- bare C54-phase TiSi₂(001), surface Ti atom (bonded to H and 7 Si, and to C and Ga of the adsorbate; level with the adsorbate-free surface's top heavy atom) beside reacted GaMe3 (split into C2H6Ga (on Si and Ti) and CH3 (on Si and Ti)), surface coverage 0.64 nm⁻²: r²SCAN on r²SCAN+rVV10 geometries (remark: the thin slab distorts; the surface is metastable, as it has a lower form; other products may be lower) initial-state Bader charge of Ti (no core hole) 1.24 e, net Bader charge of the core-ionized titanium atom, core-hole charge included 0.84 e
- amorphous Al2O3 with 7.2 OH per nm², Ti atom (bonded to 4 Br, and to 2 O of the surface) of intact adsorbed TiBr4, coverage 0.90 per nm²: r²SCAN on r²SCAN+rVV10 geometries (remark: one small patch, and a learned potential made the glass; the surface is metastable, as it has a lower form; partly dissociated, with a bond stretched by over 18%; a bond of the surface opens; less sure, as electrons probably drifted into a level that the hole pulls down) net Bader charge of the core-ionized titanium atom, core-hole charge included 1.76 e, Bader electrons gained by the adsorbate upon core-hole creation (overestimates the charge transfer) 0.41
- amorphous HfO₂ sandwiched between TiN(001) electrodes with 5.2 additional O atoms/nm², Ti atom (bonded to 1 H at 1.78 Å and 6 N at 2.05 to 2.18 Å; bonded to the added H; 2.2 Å into the electrode from the electrode's outer plane) at interstitial H (3.2 Å into the electrode from the electrode's outer plane) in a stack: DFT-r2SCAN (remark: one small model of the interface; the stack has a lower, rebuilt form) ground-state atoms-in-molecules (AIM) charge on Ti 1.85 e
- AlRu (space group Pm-3m), Ti_Ru at the (112) APB, R = 1/2[11-1], after in-plane sliding away from the ideal structure: DFT-r2SCAN Q_Bader(Ti), site nearest the fault plane 1.27 e, nearest-neighbour distance of Ti at the site closest to the fault plane 2.446 angstrom, Bader charge of Ti far from the fault 1.23 e, nearest-neighbor distance of Ti far from the fault 2.709 angstrom, relaxation volume Ω_rel in the bulk-like region distant from the fault 5.0 Å³
- bare TiN(100), surface Ti atom (bonded to 5 N, and to O of the adsorbate; 0.1 Å below the adsorbate-free surface's top heavy atom; one of 2 alike) beside the adsorbed product of the step Ru(dmbd)(CO)3 → Ru(dmbd)(CO)2* + CO* (dmbd = 2,3-dimethylbutadiene), coverage 0.86 per nm²: r²SCAN on r²SCAN+rVV10 geometries (remark: the product may have lower forms) initial-state Bader charge of Ti (no core hole) 1.89 e, net Bader charge of the core-ionized titanium atom, core-hole charge included 1.51 e, full span of initial-state Ti 2p3/2 XPS shifts within the set of like atoms (highest − lowest) 0.13 eV
- clean anatase TiO₂(101) surface, surface Ti atom (bonded to 6 O, and to F of the adsorbate; 1.5 Å below the adsorbate-free surface's top heavy atom) beside reacted F2 (split into 2 × F (on Ti)), surface coverage 0.86 nm⁻²: r²SCAN on r²SCAN+rVV10 geometries (remark: other products may be lower) initial-state Bader charge of Ti (no core hole) 2.32 e, net Bader charge of the core-ionized titanium atom, core-hole charge included 2.11 e
- an extra Ti atom in amorphous Ru70Ta30, relaxed from the largest voids, mean over sites: DFT-r2SCAN (remark: a learned potential made the glass) Ti Bader charge at the local minimum 1.31 e, volume of the Bader basin of Ti at its resting site 9.2 Å³, μ(Ti) at the equilibrium site 0.0 μB, relaxed NN distance around Ti 2.39 angstrom
- amorphous Al₂O₃ sandwiched between TiN(001) electrodes with 5.2 additional O atoms/nm², Ti atom (bonded to 5 N at 1.93 to 2.15 Å; 2.2 Å from the defect's centre; 0.3 Å into the electrode from the electrode's outer plane) at an O vacancy (1.9 Å into the amorphous Al2O3 from the electrode's outer plane) in a stack: DFT-r2SCAN (remark: one small model of the interface; the stack has a lower, rebuilt form) ground-state atoms-in-molecules (AIM) charge on Ti 1.89 e
- one Ti atom on suspended single-layer 1H-MoS₂ with two vertically aligned S vacancies, one per face, where the adatom comes to rest: r²SCAN+rVV10 Bader charge on the Ti atom 1.17 e, Hirshfeld spin moment of Ti 0.00 μB, total magnetic moment 0 μB, shortest Ti–Mo distance d_min 2.55 angstrom
- monoclinic ZrO₂(010) sandwiched between TiN(001) electrodes, Ti atom (bonded to 6 N at 2.09 to 2.15 Å; 4.2 Å into the electrode from the electrode's outer plane) in a stack: DFT-r2SCAN (remark: one small model of the interface; the stack has a lower, rebuilt form; the stack's own moments are left out) ground-state atoms-in-molecules (AIM) charge on Ti 1.83 e
- ScAl₃ (space group Pm-3m), substitutional Ti on the Sc site at a superlattice intrinsic stacking fault on the (111) plane, displacement vector 1/3[-1-12]: DFT-r2SCAN Q_Bader(Ti), site nearest the fault plane 0.96 e, nearest-neighbour distance of Ti at the site closest to the fault plane 2.82 angstrom, Bader charge of Ti far from the fault 0.94 e, nearest-neighbor distance of Ti far from the fault 2.85 angstrom, relaxation volume Ω_rel in the bulk-like region distant from the fault -7.0 Å³
- W (space group Im-3m), Ti migration by the vacancy mechanism, on W's site, paired with a vacancy of W: DFT-r2SCAN Bader charge on Ti at the saddle point 1.29 e, m_Ti at the TS 0.0 μB, relaxation volume at the saddle point -4.3 Å³, shortest Ti–W separation in the transition-state geometry 2.72 angstrom
- orthorhombic-phase Hf₀.₅Zr₀.₅O₂ with TiN(111) top and bottom electrodes and 5.6 O atoms added per nm², Ti atom (bonded to 3 N at 2.08 to 2.12 Å, 1 H at 2.14 Å and 3 O at 2.20 to 2.44 Å; bonded to the added H; in the electrode's outer plane that the polarization points away from) at interstitial H (2.2 Å into the orthorhombic Hf0.5Zr0.5O2 from the electrode's outer plane that the polarization points away from) in a stack: DFT-r2SCAN (remark: one small model of the interface; the oxide has a head-to-head domain wall) ground-state atoms-in-molecules (AIM) charge on Ti 1.77 e
- one Ti adatom on freestanding intact graphene with the in-plane lattice expanded by 4% biaxially, where the adatom comes to rest: r²SCAN+rVV10 Bader charge on the Ti atom 1.24 e, shortest Ti–C distance d_min 2.28 angstrom
- Ir (space group Fm-3m), Ti substituting for Ir at the unstable stacking fault for 1/6[11-2] slip on (111): DFT-r2SCAN Q_Bader(Ti), site nearest the fault plane 1.62 e, nearest-neighbour distance of Ti at the site closest to the fault plane 2.656 angstrom, Bader charge of Ti far from the fault 1.61 e, nearest-neighbor distance of Ti far from the fault 2.698 angstrom, relaxation volume Ω_rel in the bulk-like region distant from the fault 0.4 Å³
- Ti₃AlC(001)/a-HfO₂/Ti₃AlC(001) stack, Ti atom (bonded to 2 C at 2.08 Å and 3 Al at 2.82 to 3.12 Å; 2.2 Å into the electrode from the electrode's outer plane) in a stack: DFT-r2SCAN (remark: one small model of the interface; the stack's own moments are left out) ground-state atoms-in-molecules (AIM) charge on Ti 1.17 e